Zr$_{5}$CN$_{4}$ (space group No. 12), (100)-oriented surface, d$_{slab}$ = 14.0 Å by DFT (r2SCAN) (remark: doubtful: it includes the strain energy of another functional's geometry) => surface energy γ 2.68 J/m^2